According to r2SCAN+rVV10, monoclinic Tl3Bi2SbTe6 (space group C2/m, #12) has an electron effective mass of 0.15 m_e. At the r2SCAN+rVV10 level, monoclinic C8H6CrO3 (space group P21/c, #14) shows an electron effective mass of 12.00 m_e. At the r2SCAN+rVV10 level, KSrBeCl5 (space group C2/c) shows an electron effective mass of 0.48 m_e. At the HSE06 level, tetragonal Sr2NiReO6 (space group I4/m, #87) shows an electron effective mass of 2.60 m_e. According to r2SCAN, monoclinic CsRb3Tl2F6 (space group C2/m, #12) has an electron effective mass of 0.94 m_e. According to r2SCAN+U, Ce3NbO7 (space group Cmcm) has an electron effective mass of 1.40 m_e. According to r2SCAN, elpasolite-type (NH4)2NaGaF6 has an electron effective mass of 0.55 m_e. At the r2SCAN+rVV10 level, monoclinic Tl2Y2US6 (space group C2/m, #12) shows an electron effective mass of 9.20 m_e. According to r2SCAN, AuIn5S8 (space group F-43m) has an electron effective mass of 0.11 m_e. According to r2SCAN+rVV10, rhombohedral Ag2TcBr6 (space group R-3, #148) has an electron effective mass of 2.80 m_e. According to r2SCAN, tetragonal MgSnMoO6 (space group P42nm, #102) has an electron effective mass of 1.00 m_e. According to r2SCAN, monoclinic LiNb7O12 (space group P21/c, #14) has an electron effective mass of 8.80 m_e. According to r2SCAN, rhombohedral Ag3Sc3TiS8 (space group R-3m, #166) has an electron effective mass of 1.90 m_e. At the r2SCAN level, tetragonal FrPuO4 (space group P4/mmm, #123) shows an electron effective mass of 1.70 m_e. According to r2SCAN, rhombohedral RaAl2As2O7 (space group R32, #155) has an electron effective mass of 1.80 m_e. At the r2SCAN level, monoclinic La5O4(TeO3)2Cl3 (space group C2/m, #12) shows an electron effective mass of 1.50 m_e.